DFT results

Ca3SnSe4 in P4/mmm, at 2 GPa by HSE06 → unit-cell parameter a 4.168 Å, c 11.83 Å, mass density 4.484 g/cm³, average distance from each atom to its closest neighbor 2.942 Å, shortest Se nearest-neighbour distance 2.933 Å, distance from Se to its farthest first-shell neighbor 2.981 Å
CaSnF6 in P312 by r2SCAN → unit-cell parameter a 5.251 Å, c 5.105 Å, mass density 3.715 g/cm³, average distance from each atom to its closest neighbor 2.009 Å, shortest F nearest-neighbour distance 1.973 Å, distance from F to its farthest first-shell neighbor 1.973 Å
FrTl2NbS4 in I-42m, -0.8% uniaxial strain along [110] by r2SCAN → unit-cell parameter a 7.782 Å, c 8.619 Å, mass density 5.428 g/cm³, average distance from each atom to its closest neighbor 2.660 Å, shortest Tl nearest-neighbour distance 3.132 Å, distance from Tl to its farthest first-shell neighbor 3.150 Å
HfTeSe in C2/m, at 4 GPa by r²SCAN+D3(BJ) → unit-cell parameter a 13.85 Å, unit cell dimension b 3.779 Å, c 6.531 Å, mass density 8.360 g/cm³, average distance from each atom to its closest neighbor 2.705 Å, shortest Te nearest-neighbour distance 2.848 Å
stannite Cu2CdSiTe4, +1% biaxial strain in the (001) plane by HSE06 → unit-cell parameter a 6.226 Å, c 11.76 Å, mass density 5.669 g/cm³, average distance from each atom to its closest neighbor 2.597 Å, shortest Si nearest-neighbour distance 2.542 Å, distance from Si to its farthest first-shell neighbor 2.542 Å [measured: unstrained Cu2CdSiTe4 (stannite, I-42m): density 5.86 g/cm³ (300 K, X-ray); unstrained Cu2CdSiTe4 (tetragonal, I-42m): a = 6.101 Å]
La2STeH2 in P-3m1 by r2SCAN → unit-cell parameter a 4.155 Å, c 8.229 Å, mass density 5.933 g/cm³, average distance from each atom to its closest neighbor 2.650 Å, average bond length from Te to its 12 closest atoms 3.278 Å
InGa2AsSb2 in P3m1 by r2SCAN → unit-cell parameter a 4.333 Å, c 10.67 Å, mass density 5.482 g/cm³, average distance from each atom to its closest neighbor 2.628 Å, shortest As nearest-neighbour distance 2.599 Å, distance from As to its farthest first-shell neighbor 2.639 Å
Sc4GeO8 in C2/m by r2SCAN (remark: doubtful: two programs disagree under PBEsol) → unit-cell parameter a 12.18 Å
Pd2Te2IBr3 in Pm by r²SCAN+rVV10 → unit-cell parameter a 6.825 Å, unit cell dimension b 3.912 Å, c 8.854 Å, mass density 6.302 g/cm³, average distance from each atom to its closest neighbor 2.700 Å, cell angle beta (conventional cell) 111.5 degrees
AlB2P2As in Imm2, at 7.5 GPa by HSE06 → unit-cell parameter a 3.350 Å, unit cell dimension b 3.372 Å, c 14.99 Å, mass density 3.636 g/cm³, average distance from each atom to its closest neighbor 2.042 Å, shortest B nearest-neighbour distance 1.984 Å
BaCu2S2 in I41/amd, -1% biaxial strain in the (001) plane by r2SCAN → unit-cell parameter a 6.332 Å, c 12.30 Å, mass density 4.425 g/cm³, average distance from each atom to its closest neighbor 2.346 Å, shortest Cu nearest-neighbour distance 2.140 Å, distance from Cu to its farthest first-shell neighbor 2.140 Å
MoFe2GaN in P4/mmm by r2SCAN → unit-cell parameter a 3.810 Å, c 4.089 Å, mass density 8.152 g/cm³, average distance from each atom to its closest neighbor 2.091 Å